crystal  symmetry  method  remark  energy of mixing from RhAsP and CoAsP in the P21/c structure [meV/atom]
triclinic As4Co3P4Rh  P1  AM05  doubtful: it includes the strain energy of another functional's geometry  17.42